Calculated properties

formula  space group  theory  result
YSc3Al4Ge4  Cm  r2SCAN meta-GGA  volume 18.5 Å³ per atom
HfZr3Ga2  Fmm2  SCAN  calculated band gap 0.00 eV